Computed values

Task: estimate the PBE+D3(BJ) result for a nanosheet of B2S2Te (2L, parallel orientation, S eclipsing S).
Answer: DOS within ~0.2 eV of E_F 0.289 states/eV per atom and binding energy per unit area between the two layers 0.316 J m⁻²

Task: estimate the LDA (VWN) result for a nanosheet of IrO2 (two monolayers stacked with a 180° twist, oxygen above deeper-lying oxygen).
Answer: DOS within ~0.2 eV of E_F 0.855 states/eV per atom

Q: What does optB88-vdW give for a nanosheet of TaS2 (2L, parallel orientation, S eclipsing S)?
A: The DOS within ~0.2 eV of E_F is 0.802 states/eV per atom and the binding energy per unit area between the two layers is 0.353 J m⁻².

Task: estimate the LDA (VWN) result for a sheet of YInCl2 (two layers, turned 180°, Cl over Y).
Answer: DOS within ~0.2 eV of E_F 0.991 states/eV per atom

Task: estimate the rev-vdW-DF2 result for a nanosheet of In2GaSe4 (bilayer, parallel stacking, Se over In).
Answer: DOS within ~0.2 eV of E_F 0.444 states/eV per atom

Task: estimate the LDA (VWN) result for a nanosheet of PtSeTe (2L, parallel orientation, Te eclipsing Te).
Answer: DOS within ~0.2 eV of E_F 0.230 states/eV per atom

Task: estimate the LDA result for a nanosheet of NbSe2 (2L, θ = 180°, Se-over-hollow registry).
Answer: DOS within ~0.2 eV of E_F 0.843 states/eV per atom and binding energy per unit area between the two layers 0.354 J m⁻²

Task: estimate the LDA result for a nanosheet of TaSe2 (2L, parallel orientation, Se eclipsing Se).
Answer: DOS within ~0.2 eV of E_F 0.817 states/eV per atom

Q: What does LDA give for a sheet of Al2GeI2 (two layers, parallel, I over I)?
A: The DOS within ~0.2 eV of E_F is 0.221 states/eV per atom and the binding energy per unit area between the two layers is 0.079 J m⁻².

Q: What does LDA give for a nanosheet of GeSb2S4 (two stacked monolayers, same orientation, sulfur above deeper-lying sulfur)?
A: The DOS within ~0.2 eV of E_F is 0.109 states/eV per atom.

Task: estimate the r2SCAN+rVV10 result for a nanosheet of PtClBr (2L, parallel orientation, Br eclipsing Br).
Answer: DOS within ~0.2 eV of E_F 1.875 states/eV per atom

Task: estimate the PBEsol result for a nanosheet of HfSTe (bilayer, parallel stacking, Te over Hf).
Answer: DOS within ~0.2 eV of E_F 0.227 states/eV per atom

Q: What does rSCAN give for a nanosheet of CrPI (2L, θ = 180°, P-over-hollow registry)?
A: The DOS within ~0.2 eV of E_F is 0.489 states/eV per atom, the spin polarisation near the Fermi level is 99.91 % and the maximum spin magnetic moment on a single atom is 2.603 μ_B.

Task: estimate the rev-vdW-DF2 result for a nanosheet of B2CTe.
Answer: DOS within ~0.2 eV of E_F 0.264 states/eV per atom

Q: What does PBE+D2 give for a nanosheet of NbS2 (bilayer, parallel stacking, S over Nb)?
A: The DOS within ~0.2 eV of E_F is 0.580 states/eV per atom.

Task: estimate the r2SCAN+D3(BJ) result for a nanosheet of Ge2P2Te (bilayer, parallel stacking, P over Ge).
Answer: DOS within ~0.2 eV of E_F 0.369 states/eV per atom